Calculated properties

Calculations on Hg₈Cd₃OsTe₈S₄ (space group Cm) with r2SCAN+rVV10 yield a mass density of 7.48 g/cm3, a decomposition energy ΔE_d (compound minus competing phases) of 174 meV atom⁻¹, a cohesive energy E_c of 2.28 eV atom⁻¹ and an electronic DOS g(E_F) of 0.02 per eV per atom.

Calculations on Cu2CdSnTe2S2 (space group Fmm2) with DFT (r2SCAN) yield a mass density of 5.53 g/cm3, a decomposition energy ΔE_d (compound minus competing phases) of 59 meV atom⁻¹ and a cohesive energy E_c of 3.16 eV atom⁻¹.